DFT results

At the HSE06 level, MgHfAs2 (R3m) shows a theoretical energy gap of 0.00 eV.